PBEsol gives Ir2TiScLa (space group I-4m2) a theoretical E_gap of 0.00 eV.
vdW-DF3-opt2 gives GaBi3S3Te2Se (space group Pm) a theoretical E_gap of 0.68 eV.
HSE06 gives the (100) surface of Pd5Au (space group C2/m) (11.3 Å film) a theoretical E_gap of 0.00 eV.
LAK gives a (10-10)-oriented surface of NaN3 (sodium azide) (space group R-3m) (6.3 Å thin film) a theoretical E_gap of 2.71 eV.
HSE06 predicts that Mg4Zn4S3O2SeTe2 (space group Pmm2) (remark: doubtful) has a theoretical E_gap of 0.24 eV.
M08-HX gives Cd6SSe5 (space group P31m) a theoretical E_gap of 3.96 eV.
HSE06 gives Cd2Zn2Ca4AsP3 (space group Pm) a theoretical E_gap of 1.32 eV.
r2SCAN predicts that a (1 0 0)-oriented surface of Co4Ir (space group I4/m) (8.4 Å thin film) has a theoretical E_gap of 0.00 eV.
HISS gives Co4TaNb3Si4 (space group Pmm2) a theoretical E_gap of 0.00 eV.
HSE06 gives a (10-11)-oriented surface of Rh3Mg2Ge2 (space group R-3m) (10.9 Å thin film) a theoretical E_gap of 0.00 eV.
B1WC predicts that Ba2SrNBi (space group P4/mmm) has a theoretical E_gap of 0.36 eV.
v2-sregTM gives a thin film exposing the (001) face of ThC (thorium monocarbide) (~8 Å thick, outermost Th replaced by Y) a theoretical E_gap of 0.00 eV.